Calculated properties

When HfZrSnC (P-3m1, #164) is calculated with r2SCAN, the nearest-neighbour Hf–C distance is 2.29 Å, the nearest-neighbour Zr–C distance is 2.31 Å and the nearest-neighbour Hf–Sn distance is 3.07 Å.